{"formula": "(101) face of α-cristobalite (SiO₂) bearing 4.9 silicon–hydrogen bonds per square nanometer", "case": "reaction HfCp(NMe2)3 → Hf(C5H5)(NMe2)2* + NMe2* (opening one of the surface's Si-O bonds; HfCp(NMe2)3 = (cyclopentadienyl)tris(dimethylamido)hafnium), 1.63 nm² slab cell, gas phase at 10 Pa", "xc": "transition-state theory on optB88-vdW//r²SCAN+rVV10", "remark": "r2SCAN+rVV10 missed its lab check on sticking probabilities; a lower path may exist; with estimated vibrations", "log10 of the rate constant of the reaction from the adsorbed state in s⁻¹ (250 °C)": -16.6}
{"formula": "a-HfO₂ slab with 6.7 surface OH per nm²", "case": "reaction SiMe2(C2H4CF3)(NMe2) → SiMe2(C2H4CF3)* + NMe2* (SiMe2(C2H4CF3)(NMe2) = (dimethylamino)dimethyl(3,3,3-trifluoropropyl)silane), 1.19 nm² slab cell, gas phase at 10 Pa", "xc": "transition-state theory on ωB97M-V//r²SCAN+rVV10", "remark": "r2SCAN+rVV10 missed its lab check on sticking probabilities; one patch of a glass that a learned potential made; other bonds change too; the saddle covers only part of the step; with estimated vibrations", "log10 of the rate constant of the reaction from the adsorbed state in s⁻¹ (250 °C)": 3.1}
{"formula": "clean tungsten (110) surface", "case": "reaction [C4H9S]* + MoCl5 → Cl* + [C4H9S]MoCl4 at a full inhibitor layer of butanethiol (bound by BuSH → C4H9S* + ½ H2; 6.1 per nm²), less one molecule per cell,, 1.48 nm² slab cell, gas phase at 10 Pa", "xc": "transition-state theory on rev-vdW-DF2//r²SCAN+rVV10", "remark": "not checked against measurements; from a constrained structure, not a true saddle; the adsorbed precursor is ionized, so this holds only at about one per cell; the reference layer relaxed to a lower form; the top may be a constrained point on the way into the layer; with estimated vibrations", "log10 of the rate constant of the reaction from the adsorbed state in s⁻¹ (400 °C)": 2.7}
{"formula": "clean ruthenium (0001) surface", "case": "reaction Ru(EtCp)2 → C14H17Ru* + H* (by C-H scission; Ru(EtCp)2 = bis(ethylcyclopentadienyl)ruthenium) at a full inhibitor layer of octylphosphonic acid (bound by OctPO3H2 → PC8H18O3* + ½ H2; 5.7 per nm²), 1.57 nm² slab cell, gas phase at 10 Pa", "xc": "transition-state theory on rev-vdW-DF2//r²SCAN+rVV10", "remark": "not checked against measurements; a structure isn't fully relaxed; a surface atom is drawn up, over an unknown barrier; from a constrained structure, not a true saddle; with estimated vibrations", "log10 of the rate constant of the reaction from the adsorbed state in s⁻¹ (250 °C)": -106.8}
{"formula": "clean copper (111) surface", "case": "reaction Ru(tmm)(CO)3 → Ru(tmm)(CO)2* + CO* (Ru(tmm)(CO)3 = tricarbonyl(trimethylenemethane)ruthenium) at a full inhibitor layer of butylamine (bound by BuNH2 → C4H10N* + ½ H2; 6.1 per nm²), less one molecule per cell,, 1.48 nm² slab cell, gas phase at 10 Pa", "xc": "transition-state theory on rev-vdW-DF2//r²SCAN+rVV10", "remark": "not checked against measurements; an unconfirmed saddle; with estimated vibrations", "log10 of the rate constant of the reaction from the adsorbed state in s⁻¹ (250 °C)": -16.7, "log10 of the reverse rate constant in s⁻¹ (250 °C)": 11.4, "log10 of the forward rate per site in s⁻¹, ignoring the reverse reaction (250 °C)": -27.0}